First-principles data

With r2SCAN, we obtain for Pd3Pt4W (space group I4/mmm) a reflectivity (450 nm) of 64 %, a reflectivity (550 nm) of 64 %, a reflectivity (633 nm) of 70 % and a reflectivity (650 nm) of 70 %.